## Zr4Fe4Si7 in #139, (100) surface, Si-terminated, with 2 Zr beneath
r2SCAN results
E_vac − E_F: 4.1 eV

## Al2WO6 in #162, (10-10) surface, AlO2-terminated, with WO2 beneath, from the bulk band edges
r2SCAN results
ionization potential: 6.2 eV